Calculated properties

With r2SCAN ΔSCF, we obtain for a Te–Te defect pair (Te_{Si}–Te_{Si}) in Si (charge 0, atom: Te with 3 Si at 2.57 to 2.58 Å, part of the defect) (remark: such values missed their lab check, which had only other elements; one k-point can split like atoms by about 0.3 eV; less sure, as charge may have moved towards the hole) a ΔEB(Te 3d) relative to Te_Si (q = +2) of -1.49 eV and a final-state screening term in ΔEB(Te 3d) relative to Te_Si(q = +2) of -0.07 eV.

Calculations on an In–vacancy defect pair (In_{Cd}–V_{Te}) in CdTe (charge -1, atom: Te with 3 Cd at 2.80 to 2.83 Å and 1 In at 3.10 Å, 3.1 Å from the defect) with HSE06 ΔSCF on r2SCAN geometries (remark: such values missed their lab check, which had only other elements) yield a Te 3d XPS chemical shift relative to the defect-free host of -0.52 eV.

With HSE06 ΔSCF on r2SCAN geometries, we obtain for a Te–vacancy defect pair (Te_{As}–V_{As}) in CuAu-I ordered InGaAs2 in P-4m2 (In and Ga in alternate (001) planes (the real alloy is mostly random), charge +2, atom: Te with 2 Ga at 2.71 to 2.75 Å and 2 In at 2.83 to 2.93 Å, part of the defect) (remark: such values missed their lab check, which had only other elements; one k-point can split like atoms by about 0.3 eV) a ΔEB(Te 3d) relative to Te_As (q = +1) of 0.01 eV.